First-principles data

crystal & case & functional & remark & electric quadrupole coupling constant C_Q of the O-17 nucleus [MHz] \\
\hline
amorphous InGaZnO₄ with a low mass density of 4.75 g cm⁻³ & O atom (bonded to 2 In and 1 Ga; to 2 In, 1 Ga and 1 Zn without the defect; 3.16 Å from the defect) at an O vacancy holding two H (charge +2; as one H on metal and a hydroxyl; the missing O was bonded to 1 In and 3 Zn; nearest metals Zn at 1.9 Å, In at 1.9 Å, Zn at 2.0 Å, Zn at 3.1 Å and Zn at 3.2 Å) & HSE06 on r2SCAN geometries & such values missed their lab check; a learned potential made the glass & 5.15 \\